compound	symmetry	case	theory	remark	result
SrInAlS₄	P4/nbm, #125	in the unit cell of SrGaAlS₄	DFT (r2SCAN)	-	direction-averaged hole mass mh (harmonic mean) 1.463 m_e
HfSi5N8	F-43m	-	DFT (LDA)	-	direction-averaged hole mass mh (harmonic mean) 1.272 m_e
wurtzite lithium bromide	-	under 1.5 GPa pressure	optB88-vdW	-	direction-averaged hole mass mh (harmonic mean) 1.051 m_e
Cs₄Mg₂Cd₂Sb₃As	Fmm2, #42	-	DFT-PBEsol	doubtful: the gap is so narrow that the bands may be inverted	direction-averaged hole mass mh (harmonic mean) 0.382 m_e
Ba₂Lu₂Se₅	Ima2, #46	-	DFT (r2SCAN)	-	direction-averaged hole mass mh (harmonic mean) 0.438 m_e
NaLiMgZrSe4	P2/m	-1.5% uniaxial strain along [100], other dimensions held	SCAN	-	direction-averaged hole mass mh (harmonic mean) 0.468 m_e
Li₃TaNb₂Co₃Al₃	Cc, #9	-	DFT (r2SCAN)	doubtful: the gap is so narrow that the bands may be inverted	direction-averaged hole mass mh (harmonic mean) 0.861 m_e
AgC2N3	Pnma	-	DFT (r2SCAN)	-	direction-averaged hole mass mh (harmonic mean) 1.226 m_e
Be₂Mg₃Se₂Te₃	R3m, #160	-	MGGAC	-	direction-averaged hole mass mh (harmonic mean) 0.576 m_e
NaHgSe	C2/m, #12	-	TASK	-	direction-averaged hole mass mh (harmonic mean) 0.591 m_e
Al₄CO₄ (aluminum tetraoxycarbide)	Cmc2₁, #36	ε_[001] = +1.5%, uniaxial	DFT (r2SCAN)	doubtful	direction-averaged hole mass mh (harmonic mean) 6.832 m_e
RbPbBr₃ (rubidium lead bromide)	R3̄c, #167	-	DFT-PBEsol	-	direction-averaged hole mass mh (harmonic mean) 0.244 m_e
Tl₂PbMo₂O₈	R3̄m, #166	-	DFT-PBEsol	doubtful	direction-averaged hole mass mh (harmonic mean) 1.218 m_e
C₈H₁₂S₄	P1̄, #2	under 1.5 GPa pressure	r2SCAN+rVV10	-	direction-averaged hole mass mh (harmonic mean) 2.000 m_e
MgCu₂HfTe₄	I4̄2m, #121	-	DFT-PBEsol	-	direction-averaged hole mass mh (harmonic mean) 0.851 m_e; isotropic shear modulus μ (Hill approximation) 11.10 GPa; modulus of elasticity (Hill average) 31.08 GPa; elastic stiffness coefficient c11 61.84 GPa; elastic stiffness coefficient c12 46.51 GPa
Si₃CO₈	C2, #5	-	DFT (r2SCAN)	doubtful	direction-averaged hole mass mh (harmonic mean) 5.405 m_e
AlGaO₃	C2/c, #15	-	DFT-PBEsol	-	direction-averaged hole mass mh (harmonic mean) 1.996 m_e
Ga₂Al₅As₂Sb₅	R3m, #160	-	DFT (r2SCAN)	-	direction-averaged hole mass mh (harmonic mean) 0.165 m_e
BiInS₃	R3m, #160	in the unit cell of BiInSe₃	r2SCAN+D4	doubtful	direction-averaged hole mass mh (harmonic mean) 1.137 m_e
Ir₄Bi₄TeS₃	R3, #146	-	DFT (r2SCAN)	-	direction-averaged hole mass mh (harmonic mean) 0.353 m_e; 50th-percentile optical transition energy 2.786 eV
SiBi₄Te₇	P3̄m1, #164	-	EV93	doubtful	direction-averaged hole mass mh (harmonic mean) 0.169 m_e
Pb3MgS4	Pmm2	-	DFT-PBEsol	doubtful: the gap is so narrow that the bands may be inverted	direction-averaged hole mass mh (harmonic mean) 0.105 m_e
tetragonal bismuth oxide bromide	-	-	mTASK	-	direction-averaged hole mass mh (harmonic mean) 1.051 m_e; 50th-percentile optical transition energy 7.221 eV
ScPS₄ (scandium thiophosphate)	P1̄, #2	-	DFT (LDA)	-	direction-averaged hole mass mh (harmonic mean) 1.154 m_e
C₂I₄O₂Pt₂	C2/c, #15	-	HSE06+D3(BJ)	doubtful	direction-averaged hole mass mh (harmonic mean) 1.735 m_e
C₅H₃I₂N	Fmm2, #42	ε_[100] = +1.5%, uniaxial	r2SCAN+D3(BJ)	-	direction-averaged hole mass mh (harmonic mean) 1.036 m_e; energy difference ΔE with respect to the unstrained lattice 0.159 meV/atom; uniaxial normal stress (compression negative) 0.206 GPa
NaAlW₂O₈ (sodium aluminum tungstate)	P3̄m1, #164	-	DFT (r2SCAN)	doubtful	direction-averaged hole mass mh (harmonic mean) 2.310 m_e
VOBr₃	Aem2, #39	-	DFT (r2SCAN)	doubtful	direction-averaged hole mass mh (harmonic mean) 1.913 m_e
Ba2AlGeP	P21/m	-	rSCAN	-	direction-averaged hole mass mh (harmonic mean) 0.246 m_e
CO₂ (carbon dioxide)	Pa3̄, #205	ε_[110] = +1.5%, uniaxial	rev-vdW-DF2	doubtful	direction-averaged hole mass mh (harmonic mean) 4.521 m_e
Ba₃ZnAs₂O	P4/mmm, #123	under 1 GPa pressure	DFT-PBEsol	doubtful: the gap is so narrow that the bands may be inverted	direction-averaged hole mass mh (harmonic mean) 0.221 m_e
SbAs₃Se₆	P2₁/m, #11	ε_[100] = +0.8%, uniaxial	rev-vdW-DF2	-	direction-averaged hole mass mh (harmonic mean) 0.521 m_e; energy difference ΔE with respect to the unstrained lattice 0.161 meV/atom; uniaxial normal stress (compression negative) 0.273 GPa